Computed values

According to r²SCAN+rVV10, ZrYF₆ (Fm-3m, No. 225) (+0.5% [110] uniaxial strain) has an electronic density of states near the Fermi level (within about 0.2 eV) of 0.959 states/eV per atom, an energy relative to the unstrained structure of -0.032 meV/atom and a σ (uniaxial, tension positive) of -0.097 GPa.

According to DFT-r2SCAN, Cr₂WNb (Fm-3m, No. 225) (in the VWCr₂ lattice) has an electronic density of states near the Fermi level (within about 0.2 eV) of 0.591 states/eV per atom, an average band velocity magnitude at EF of 5.546 10⁵ m/s and a largest atomic spin magnetic moment of 0.038 Bohr magnetons.

According to TPSS, PdLaP (P-6m2, No. 187) has an electronic density of states near the Fermi level (within about 0.2 eV) of 0.318 states/eV per atom and an average band velocity magnitude at EF of 3.475 10⁵ m/s.

At the DFT-PBEsol level, MoW₄C₅ (Amm2, No. 38) shows an electronic density of states near the Fermi level (within about 0.2 eV) of 0.160 states/eV per atom, an isotropic shear modulus μ (Hill approximation) of 289.1 GPa, a Hill Young's modulus EH of 699.4 GPa, a Poisson's ratio (Voigt–Reuss–Hill average) of 0.210, a polycrystalline longitudinal sound velocity of 7.386 km/s and a polycrystalline transverse sound velocity of 4.477 km/s.